gaseous LaEt3⁻, doublet, anion of: triethyllanthanum by ωB97X-D3(BJ) => centre-to-ligand La–C distance 2.542 Å, angle between two La–C bonds 111 deg